At the CCSD(T)//ωB97X-D3(BJ) level, the gas-phase dissociative ionization e⁻ + IrMeF2 → IrMeF + F⁺ + 2 e⁻ (remark: not checked against measurements; a ground state's spin is unsure) shows a thermodynamic threshold (T = 0 K) of 21.84 eV. According to r2SCAN, an In atom (bonded to 5 O and 1 H; to 6 O without the defect; 2.02 Å from the defect) at an O vacancy holding one H (charge -1; as H on metal; the missing O was bonded to 3 In and 1 Ga; nearest metals In at 2.0 Å, Ga at 2.1 Å, In at 2.2 Å, In at 2.4 Å and Ga at 3.2 Å) in amorphous In-Ga oxide (In:Ga = 1:1) (remark: such values missed their lab check, which had only other elements; a learned potential made the glass; it may ionize in a larger cell; metals trap two of the electrons, and in HSE06 such forms are almost never as stable as charge +1) has a quadrupole coupling constant C_Q of ¹¹⁵In of -243 MHz and an asymmetry parameter η of the electric field gradient tensor of 0.40. According to r2SCAN+rVV10, an isolated W adatom on the bare InP(110) surface (surface reactions not excluded) (remark: this method missed its lab check; it reacts with the surface, and a lower structure may well be missing) has a −E_ads, relative to the free atom (positive for stable adsorption) of 5.29 eV. At the RPBE + transition-state theory with r2SCAN vibrations level, Al2Sc (space group Fd-3m) (stoichiometric composition) (remark: the same calculation in r2SCAN missed its lab check on diffusion in compounds; a lower path may exist) shows a local Arrhenius slope −kB ∂ln D/∂(1/T) at 300 °C for net-transport, non-tracer D of whole formula units of 2.66 eV, a log10 of the mass-transport (not tracer) diffusion coefficient of whole formula units in cm²/s at 100 °C of -36.7, a log10 of the mass-transport (not tracer) diffusion coefficient of whole formula units in cm²/s at 300 °C of -24.2 and a log10 of the mass-transport (not tracer) diffusion coefficient of whole formula units in cm²/s at 400 °C of -20.7. At the r2SCAN+rVV10 level, Pca2₁ ZrO2 with 9.38% Pb on cation sites, compensated by vacancies on 4.69% of O sites (zero stress, single Zr29Pb3O61 SQS cell, homogeneous polarization switching with polar and spacer layers interchanged) shows a transition-state volume per cation of 34.83 Å^3 and a calculated band gap (at the transition state) of 3.3 eV. According to optB88-vdW//rev-vdW-DF2, the reaction Ru(EtCp)(dmpd)* + O* → Ru(cyclo[C(CHCH3)CHCHCHCH])(dmpd)* + OH* on Ru(10-11) (dmpd: 2,4-dimethylpentadienyl) (remark: this method puts whole depositions too far uphill; close to its periodic image, so may depend on the cell's size) has a reaction energy with each species adsorbed separately of -2.31 eV. According to LAK on r2SCAN geometries, a Ga atom (bonded to 5 O; 3.72 Å from the defect) at interstitial H (charge -1; as a hydroxyl; nearest metals Ga at 2.4 Å, Zn at 2.5 Å, In at 3.1 Å, Ga at 3.4 Å and Zn at 3.7 Å) in amorphous In-Ga-Zn-O (In:Ga:Zn = 1:3:2) (remark: such values missed their lab check; a learned potential made the glass; it may ionize in a larger cell; metals trap two of the electrons, and in HSE06 such forms are almost never as stable as charge +1) has a ⁷¹Ga quadrupolar coupling constant C_Q of -19.4 MHz. According to PBEsol + a wind-force scattering model, the jump of one host W atom into a neighboring W vacancy in pentatungsten trisilicide (space group I4/mcm) (migration between symmetry-equivalent W sites at Wyckoff position 16k, jump length 2.87 Å, vector (0.15, 0, -0.5) in lattice coordinates) (remark: the same calculation in r2SCAN missed its lab check; its sign is often wrong in transition metals) has an electron-wind coefficient K = Z*_wind ρ for current along the jump (negative for a push along the electron flow) of -263 μΩ-cm. According to r2SCAN, an O vacancy near the interface of amorphous Al2O3 on amorphous InGaZnO4 (1.6 Å into the amorphous InGaZnO4 from interface 2) (remark: one site in one model; shallow levels aren't counted; includes a wider rearrangement of the stack; a lower structure may be missing) has a q for E_VBM ≤ EF ≤ E_CBM in a-InGaZnO4 of 2 e. According to r2SCAN+rVV10, the reaction 1/2 O2(g) → O(surface) on O-adsorbed RuAl(110) (θ = 16.0 O/nm², initially adsorbate-free surface) (1.00 nm² surface cell) (remark: this method missed its lab check; a rebuilt layer, which a real surface needn't reach; r2SCAN+rVV10's magnetism here may be an artefact) has a mean ΔE_rxn from zero up to this coverage of -3.99 eV and a mean differential reaction energy over the coverage step from 12.0 per nm² to this coverage of -4.91 eV. At the rev-vdW-DF2 level, the reaction Mo(CH3)Cp2Cl* → MoCp2Cl* + CH3* on Mo(110) (remark: this method puts whole depositions too far uphill) shows a reaction energy with each species adsorbed separately of -0.38 eV. According to r2SCAN, an O atom (bonded to 1 In, 1 Ga and 1 Zn; to 2 In, 1 Ga and 1 Zn without the defect; 2.54 Å from the defect) at an O vacancy holding one H (charge -1; as H on metal; the missing O was bonded to 3 In and 1 Zn; nearest metals Zn at 1.6 Å, In at 2.0 Å, In at 2.3 Å, In at 2.5 Å and Ga at 3.6 Å) in glassy InGaZnO4 (remark: such values missed their lab check; a learned potential made the glass; metals trap two of the electrons, and in HSE06 such forms are almost never as stable as charge +1) has a ¹⁷O NMR quadrupolar coupling parameter C_Q of 4.65 MHz and an asymmetry parameter η of the electric field gradient tensor of 0.35.